First-principles data

compound, system, method, remark, result
Si₃N₄ on polar-face Al₀.₂₅Ga₀.₇₅N, N atom (bonded to 2 Al at 1.83 to 2.02 Å and 2 Ga at 1.90 Å; 4.6 Å from the defect's centre; 1.3 Å into the Al0.25Ga0.75N from the interface at the N face (000-1) of Al0.25Ga0.75N) at an N vacancy (charge 0; spin moment 1 μB; 5.8 Å into the Al0.25Ga0.75N from the interface at the N face (000-1) of Al0.25Ga0.75N) in a stack, PBEsol ΔSCF on HSE06 geometries, atoms' shifts narrowly missed their lab check; one small model of the interface, "nitrogen 1s chemical shift excluding final-state screening, referred to the average photoemission line inside the Al₀.₂₅Ga₀.₇₅N without the defect -0.48 eV; N 1s CLS, final-state term (zero at the mean line inside defect-free Al₀.₂₅Ga₀.₇₅N) 0.19 eV"
bare (111)-oriented copper surface, "N atom (in C8H24N4Ta; bonded to 2 C and Ta; one of 4 alike) of the adsorbed product of the step Ta(NMe2)5 → Ta(NMe2)4* + NMe2*, coverage 1.14 per nm²", r2SCAN ΔSCF on r2SCAN+rVV10 geometries, not checked against measurements; the product may have lower forms, "initial-state part of the N 1s shift (relative to N bonded to 2 C and Ta in gaseous Ta(NMe2)5, a mean over 5 such atoms, after adding the adsorbate-free surface's work function) 2.84 eV"